First-principles data

Al/P co-substituted anatase TiO$_2$ with 1 Al and 1 P on the Ti sublattice per 8 f.u., most stable configuration found, fully relaxed cell | HSE06 on r2SCAN+rVV10 geometries (remark: the same calculation in r2SCAN+rVV10 missed its lab check; these methods wrongly put other TiO2 phases below rutile) | energy relative to rutile -82.3 meV per formula unit
anatase-phase TiO$_2$ with 1 Ti replaced by V and 1 O replaced by N in a cell of 8 formula units, most stable configuration found, fully relaxed cell | HSE06 on r2SCAN+rVV10 geometries (remark: the same calculation in r2SCAN+rVV10 missed its lab check; these methods wrongly put other TiO2 phases below rutile) | energy relative to rutile -75.5 meV per formula unit
brookite TiO$_2$ alloyed with Sn on the Ti sublattice (5 Sn per 8 formula units), quasi-random site occupation (one cell), zero-stress geometry | r2SCAN+rVV10 (remark: this method missed its lab check; these methods wrongly put other TiO2 phases below rutile; the brookite cell's phonons weren't tested) | energy relative to rutile 111.5 meV per formula unit
anatase TiO$_2$:Y,Li (1 Y replacing Ti, 1 interstitial Li, 8-formula-unit cell), most stable configuration found, fully relaxed cell | HSE06 on r2SCAN+rVV10 geometries (remark: the same calculation in r2SCAN+rVV10 missed its lab check; these methods wrongly put other TiO2 phases below rutile) | energy relative to rutile -100.4 meV per formula unit
Ca-doped α-PbO$_2$-type TiO$_2$ (1 Ca_Ti + 1 V_O per 8 f.u.), most stable configuration found, fully relaxed cell | DFT-LDA (remark: the same calculation in r2SCAN+rVV10 missed its lab check; the α-PbO2-type cell is partly reconstructed; these methods wrongly put other TiO2 phases below rutile; the α-PbO2-type cell's phonons weren't tested) | energy relative to rutile -90.9 meV per formula unit
α-PbO$_2$ form of TiO$_2$ co-doped on the Ti sublattice with 1 Y and 1 V per 8 formula units, most stable configuration found, fully relaxed cell | DFT-LDA (remark: the same calculation in r2SCAN+rVV10 missed its lab check; functionals give different forms of the rutile cell; the α-PbO2-type cell is partly reconstructed; these methods wrongly put other TiO2 phases below rutile; the α-PbO2-type cell's phonons weren't tested) | energy relative to rutile -83.6 meV per formula unit
anatase TiO$_2$:Dy,H (1 Dy replacing Ti, 1 interstitial H, 8-formula-unit cell), most stable configuration found, fully relaxed cell | r2SCAN+rVV10 (remark: this method missed its lab check; these methods wrongly put other TiO2 phases below rutile) | energy relative to rutile 2.2 meV per formula unit
brookite (TiO$_2$)_8 cell with 1 O missing and 2 Al occupying Ti positions, most stable configuration found, fully relaxed cell | r2SCAN+rVV10 (remark: this method missed its lab check; a lower form of the rutile cell exists; a lower form of the brookite cell exists; these methods wrongly put other TiO2 phases below rutile; the brookite cell's phonons weren't tested) | energy relative to rutile -20.8 meV per formula unit
La/V co-substituted anatase TiO$_2$ with 1 La and 1 V on the Ti sublattice per 8 f.u., most stable configuration found, fully relaxed cell | DFT-LDA (remark: the same calculation in r2SCAN+rVV10 missed its lab check; the rutile cell is partly reconstructed; these methods wrongly put other TiO2 phases below rutile) | energy relative to rutile -73.5 meV per formula unit
Sc/Mo co-substituted anatase TiO$_2$ with 2 Sc and 1 Mo on the Ti sublattice per 8 f.u., most stable configuration found, fully relaxed cell | DFT-LDA (remark: the same calculation in r2SCAN+rVV10 missed its lab check; these methods wrongly put other TiO2 phases below rutile) | energy relative to rutile -19.1 meV per formula unit
brookite TiO$_2$ alloyed with Si on the Ti sublattice (1 Si per 8 formula units), cell relaxed at zero pressure | GGA-PBEsol (remark: the same calculation in r2SCAN+rVV10 missed its lab check; these methods wrongly put other TiO2 phases below rutile; the brookite cell's phonons weren't tested) | energy relative to rutile -41.8 meV per formula unit
alpha-PbO$_2$-type polymorph of TiO$_2$ with 4 gallium and 4 antimony co-substituted for titanium in every 8 formula units, most stable configuration found, fully relaxed cell | HSE06 on r2SCAN+rVV10 geometries (remark: the same calculation in r2SCAN+rVV10 missed its lab check; these methods wrongly put other TiO2 phases below rutile; the α-PbO2-type cell's phonons weren't tested) | energy relative to rutile 55.8 meV per formula unit